{"compound": "hexagonal copper(II) sulfide", "method": "r2SCAN+rVV10", "remark": "the same as without the splitting, since it is a metal in r²SCAN+rVV10", "highest Γ-point phonon frequency including LO-TO splitting [cm⁻¹]": 454}
{"compound": "cubic barium zirconate", "space_group": "Pm-3m", "method": "r2SCAN", "low-frequency dielectric constant": 54, "experimental value": "static permittivity 40 (perovskite, ceramic)"}